When one Xe atom in hydrogenated amorphous carbon (a-C:H) with 36% H (modelled as C96H54) (at one cell's bottleneck, in a ring of 24 C atoms, centred 1.79 Å from the nearest atom of the undisturbed glass, closest contact Xe to H 2.27 Å) is calculated with r2SCAN on r2SCAN+rVV10 geometries (remark: not checked against measurements; the glass is a bond-switching model), the E_a for permeation (highest transition state on the easiest route through the glass vs. the free gas) is 3.76 eV and the bottleneck energy of the easiest diffusion path through the glass, relative to the most stable site is 3.55 eV.
When an In atom (neighbours O at 2.05, 2.12, 2.19, 2.22, 2.26 and 2.35 Å; nearest metal Zn at 3.02 Å; 4.73 Å from the defect) at an O vacancy (charge +1; the missing O was bonded to 2 In and 2 Zn; nearest metals Zn at 1.9 Å, In at 2.0 Å, In at 2.5 Å, Zn at 3.0 Å and Ga at 3.4 Å) in amorphous In-Ga-Zn oxide (In:Ga:Zn = 1:1:2) is calculated with HSE06 on r2SCAN geometries (remark: not checked against measurements; a learned potential made the glass; this method's Ga and In couplings were 30 to 70% too small in two measured radicals; the isotropic part lacks core polarization; this form is never the stable one in HSE06), the A_iso(¹¹⁵In) is 87.4 MHz, the weakest principal hyperfine coupling to the indium-115 nucleus is 84.6 MHz, the ¹¹⁵In hyperfine interaction along the principal axis of second-strongest coupling is 85.2 MHz and the principal ¹¹⁵In hyperfine coupling constant of greatest magnitude is 92.2 MHz.
When an O atom (neighbours Ga at 1.91 Å (which has 4 O), In at 1.99 Å (4 O), In at 2.04 Å (5 O); 2.8 Å from the defect) at an O vacancy holding one H (charge +1; as H on metal; the missing O was bonded to 2 In and 1 Ga; nearest metals Ga at 1.8 Å, In at 2.3 Å, In at 2.7 Å, Zn at 3.2 Å and In at 3.5 Å) in a-InGaZnO4 at a low density of 4.75 g/cm³ is calculated with LAK ΔSCF on r2SCAN geometries (remark: not checked against measurements; a learned potential made the glass; without the cell's charged background, about 0.2 eV higher per unit of positive charge), the ΔBE(O 1s) relative to the O mean in the defect-free film is 0.34 eV.
We ran r2SCAN+rVV10 on the reaction SiH3CH3(g) → SiH2CH3* + H* (dissociative adsorption) at the two atoms of one dimer (bare Si and bare Si) on clean 2×1-reconstructed Si(001) surface with one Ge impurity just beneath the reaction site (2.36 nm² supercell) (remark: this method missed its lab check on barriers) and found that its E_a from the adsorbed state is 0.33 eV, its E_TS relative to separated reactants is -0.29 eV, its barrier for the reverse reaction is 2.07 eV and its overall reaction barrier, maximum energy rise from any state to a subsequent state is 0.33 eV.
We ran B2GP-PLYP-D3(BJ)//ωB97X-D3(BJ) on gaseous MoCp(CO)⁻ (quintet, anion of: carbonyl(cyclopentadienyl)molybdenum) (remark: a ground state's spin is unsure) and found that its spin-state splitting E_triplet − E_quintet (no ZPE) is 0.00 eV.
When the reaction Hf-O + H2O → Hf-OH + H-O of one molecule with one Hf-O bond in HfO2 glass (for one 2.08 Å Hf–O bond chosen for its low-energy transition state, attacked Hf coordinated by 6 O, leaving O by 3 Hf, Hf–O–Hf angles 106° and 147° to that bond) is calculated with transition-state theory on r2SCAN+rVV10 (remark: not checked against measurements; a learned potential made the glass; other bonds change too; the attacked bond doesn't fully break; no tunnelling or back reaction), the log10 of the pre-exponential factor in s⁻¹ at 25 °C, including the zero-point contribution is 14.1, the log10 of the pre-exponential factor in s⁻¹ at 400 °C, including the zero-point contribution is 13.3 and the log10 of the pre-exponential factor in s⁻¹ at 900 °C, including the zero-point contribution is 13.0.
We ran DD-PBE0 on interstitial F in amorphous In-Ga oxide (In:Ga = 1:5) (at a site where it rests at charge -1 as a fluoride ion, with F bonded to Ga at 1.87 Å, Ga at 2.16 Å, Fermi level at the conduction band minimum, against ½F2) (remark: a learned potential made the glass; not checked against measurements; one site in one model) and found that its defect formation energy, q = -1 is -3.72 eV.
We ran HSE06 on r2SCAN+rVV10 geometries on a freestanding ZrO2 membrane with (011) faces and 8 cation layers, derived from the polar oIII polymorph (Pca2_1) (polar axis c, in-plane lattice relaxed, with areas as cut, with 1 × (OH⁻ added on the positive face and H⁺ added on the negative face) per 38 Å² cell) (remark: not checked against measurements; rough, as the bare film leaves this phase) and found that its formation energy per pair of surface charges from the clean film and H2O (negative when energetically favoured) is 0.723 eV.
We ran r2SCAN + Kubo-Greenwood on PBEsol geometries on randomly placed Ge atoms on Si sites in TiSi2 (space group Fddd) (11.9 per 100 lattice sites, or 18% of the Si sites, atoms at rest, averaged over directions) (remark: not checked against measurements; over 15% unsure, as the sampled cells differ; the extrapolation to zero broadening is over 20% unsure; may be somewhat high, as the method gives the perfect crystal a resistivity too) and found that its ρ_res is 4.2 uOhm cm and its residual electrical resistivity normalized by defect concentration is 0.35 μΩ cm per % of sites.
We ran scalar-relativistic r2SCAN on an isolated pair of neutral S and Cl atoms (lowest electronic state found, classical scattering by the repulsive part of the potential, S striking Cl at rest, by laboratory energy) (remark: not checked against measurements) and found that its nuclear stopping cross-section ε_n at an incident energy of 190 eV is 309 eV Å², its nuclear stopping cross-section ε_n at an incident energy of 571 eV is 525 eV Å², its nuclear stopping cross-section ε_n at an incident energy of 1904 eV is 759 eV Å² and its nuclear stopping cross-section ε_n at an incident energy of 5713 eV is 975 eV Å².
When Cl_i migration in cubic gallium phosphide (path: the lowest for long-range travel, charge +1) is calculated with DFT-HSE06 (remark: not checked against measurements), the migration barrier is 1.28 eV.
We ran ωB97M-V//ωB97X-D3(BJ) on the gas-phase dissociation ZnCl(OtBu)⁺ → ZnCl⁺ + OtBu (remark: not checked against measurements) and found that its reaction energy for dissociation at 0 K is 3.26 eV.
When ZrO2:Si (6.25 cat%) in the monoclinic P21/c phase (fully relaxed Zr30Si2O64 supercell, one special quasi-random structure) is calculated with DFT-PBEsol (remark: not checked against measurements), the calculated VBM–CBM gap (counting any defect levels) is 3.71 eV.
We ran r2SCAN+rVV10 on HfO2, tetragonal, S.G. P42/nmc, cation sites 6.25% In and 6.25% Ta (fully relaxed Hf28In2Ta2O64 supercell, one special quasi-random structure) (remark: not checked against measurements; the tetragonal cell is distorted, and is tetragonal only on average) and found that its K_VRH is 201 GPa and its isotropic aggregate shear modulus, (G_V + G_R)/2 is 43 GPa.
When the aqueous reaction CH3C(O)OOH + SiH(SiH3)(OSiH3)2 → CH3COOH + SiH(OSiH3)3 (undissociated molecules at 1 mol/L in pure water, no explicit solvent) is calculated with ωB97M-V/SMD//B3LYP-D4 (remark: checked against only a few measurements), the Δ_rG(25 °C) is -555.8 kJ mol⁻¹ and the ΔE_rxn (electronic) is -565.2 kJ mol⁻¹.
When the surface reaction SiHCH3_ads → CH3_ads + SiH_ads on TaSi2(10-12), Si termination is calculated with harmonic transition-state theory on rev-vdW-DF2 (remark: this method missed its lab check on barriers; the surface itself rearranges), the log10 of the forward rate constant in s⁻¹ at 200 °C is -1.1, the log10 of the forward rate constant in s⁻¹ at 300 °C is 1.3 and the log10 of the forward rate constant in s⁻¹ at 400 °C is 2.9.